Computed values

According to HSE06 on r2SCAN geometries, an O atom (bonded to 1 In, 1 Ga and 2 Zn; 3.51 Å from the defect) at interstitial H (charge -1; as a hydroxyl; nearest metals Zn at 2.2 Å, Zn at 2.3 Å, Ga at 2.4 Å, In at 2.7 Å and In at 3.0 Å) in amorphous InGaZnO4 (remark: such values missed their lab check; a learned potential made the glass; it may ionize in a larger cell; metals trap two of the electrons, and in HSE06 such forms are almost never as stable as charge +1; includes a lasting rearrangement of the glass) has a ¹⁷O quadrupole coupling constant (C_Q) of 2.86 MHz.